First-principles data

Compound; Case; Theory; Remark; Result
*N2H4 + *I → *NH2NH + *HI on the mixed Hf/N-terminated HfN(100) surface; -; harmonic transition-state theory on RPBE//rev-vdW-DF2; "freeing the products takes more than this barrier; a lower minimum lies just before the saddle; probably too high; no saddle, and the path may rise further; a reactant or product has no intact minimum"; "log10 of the forward rate coefficient in s⁻¹ per surface site at 200 °C, for unit coverages of the reactants -2.8; log10 of the forward rate coefficient in s⁻¹ per surface site at 300 °C, for unit coverages of the reactants 0.2; log10 of the forward rate coefficient in s⁻¹ per surface site at 400 °C, for unit coverages of the reactants 2.3"
a 2-atom Zn cluster on Mo(110); lowest heaped or upright form; r2SCAN+rVV10; -; "r_min(Zn-Zn) within the cluster 2.46 angstrom; shortest adsorbate–Mo(surface) distance 2.58 angstrom; net Bader charge of the cluster -0.01 e; Hirshfeld net spin population N↑ − N↓ of the cluster 0.0 Bohr magnetons; adhesion energy from a single-point free-cluster reference at the supported geometry (positive if bound) 2.62 eV"
the aqueous cleavage of the Y-O bond of Y(OH)2(H2O)-OSi(OH)3 (a cluster model of a silicate of Y) by F⁻; 3 further explicit waters, etchant at 1 mol/L, a path on which the metal first binds the new group; ωB97M-V/C-PCM//B3LYP-D4; "this method missed its lab check; includes the metal's uptake of water; the metal may hold too few waters; forms with a further bridge, which can be much lower, were left out"; "ΔG of TS1 for Y-F bond formation at 25 °C with respect to the separate reactants -64.1 kJ mol⁻¹; ΔG(INT) relative to isolated reactants (bond unbroken, new metal-bound group other than H₂O, T = 25 °C) -107.6 kJ mol⁻¹; ΔG of TS2 vs. separated reactants (Y–O cleavage, 25 °C) -69.5 kJ mol⁻¹; ΔG(separated reactants → product complex) at 25 °C -97.4 kJ mol⁻¹"
hydroxylated bixbyite In2O3(111), with 3.4 bridging OH per nm²; "band of the antisymmetric Hf-Cl stretch of Cl bonded to Hf (mixed with the antisymmetric In-O stretch of O bonded to Hf and three In; the higher in wavenumber of 2 such; one mode per cell) at the reacting site after the step O-H* + HfCl4 → O-HfCl3* + HCl, 1.8 nm² cell"; rev-vdW-DF2; "not checked against measurements; noisy force constants; the product may have lower forms; less sure, as it couples to atoms that were held"; IR intensity per cell from the dynamic dipole normal to the surface 0.0 km/mol